## cubic SnV$_3$Ge$_4$ (P$\bar{4}$3m, cubic)
PBEsol results
electronic density of states near the Fermi level (within about 0.2 eV): 1.074 states/eV per atom
spin polarization near the Fermi level: 84.12 %
max. atomic spin moment m$_s$: 0.929 Bohr magnetons

## cubic Tl$_3$VSe$_4$ (I$\bar{4}$3m, cubic)
GW (G₀W₀@PBE) results
calculated bandgap: 2.49 eV

## PtNi3Ge4 (P4/mmm)
PBEsol results
calculated bandgap: 0.00 eV

## Sc3TiN4 (Pm-3m), -1.5% biaxial strain in the (110) plane
PET-OMAD-S (machine-learned potential) results
energy difference ΔE with respect to the unstrained lattice: 8.171 meV/atom
half-trace of the in-plane stress tensor (compression negative): -8.305 GPa

## InAlP2 (R3m), +1.2% uniaxial strain along [11-20]
r2SCAN results
average strain perpendicular to the loading direction: -0.314 %

## orthorhombic Fe$_2$AgCo (Cmmm, orthorhombic)
PBEsol results
atomic volume: 12.6 Å³/atom

## rhombohedral Cd$_2$SSe (R$\bar{3}$m, rhombohedral), +0.8% biaxial strain in the (0001) plane
PET-OMat-S (machine-learned potential) results
energy difference ΔE with respect to the unstrained lattice: 0.961 meV/atom
half-trace of the in-plane stress tensor (compression negative): 0.856 GPa

## trigonal Sn$_3$PtSe$_8$ (P$\bar{3}$m1, trigonal)
PBE+rVV10L results
calculated bandgap: 0.00 eV

## orthorhombic MgPbS$_2$ (Pmmn, orthorhombic), +1% uniaxial strain along [100]
PBEsol results
a: 3.879 angstrom
b: 5.685 angstrom
lattice parameter c: 7.922 angstrom
volumetric mass density: 5.620 g/cm^3
mean nearest-neighbor separation: 2.664 angstrom
minimum first-shell coordination distance d$_{min}$ of S: 2.598 angstrom

## trigonal Ca$_3$P$_2$As$_4$Cl$_4$ (P3m1, trigonal), on the lattice of Pb3P2As4Cl4
rev-vdW-DF2 results
mean nearest-neighbor separation: 2.557 angstrom
average first-shell bond length around the Ca site: 3.062 angstrom

## tetragonal BaSrZr$_2$O$_6$ (P4/mmm, tetragonal), at 1.5 GPa
r2SCAN results
atomic volume: 14.5 Å³/atom

## monoclinic YSc$_2$AlN$_4$ (P2/m, monoclinic)
PBEsol results
arithmetic mean of the Voigt and Reuss shear moduli: 137.6 GPa
aggregate Young's modulus Y (VRH): 336.1 GPa
Voigt-Reuss-Hill Poisson ratio ν$_{VRH}$: 0.221
longitudinal acoustic velocity (polycrystalline average): 8.981 km/s
v$_t$ (polycrystal): 5.375 km/s

## B6N5P (Cm), -1.5% biaxial strain in the (001) plane
rev-vdW-DF2 results
b: 2.537 angstrom

## gamma-indium(II) selenide, at 1.5 GPa
HSE06@PBE results
calculated E$_g$ (direct): 0.930 eV
lab value: InSe (rhombohedral, R3m) at ambient pressure: smallest direct gap 1.35 eV

## monoclinic TaNbO$_5$ (Pm, monoclinic), +0.75% uniaxial strain along [001]
PBE results
remark: doubtful: the cell's symmetry or starting geometry may have kept it from a lower structure
atomic volume: 14.1 Å³/atom

## Ge2TaSbTe5 (P3m1)
LDA results
calculated bandgap: 0.00 eV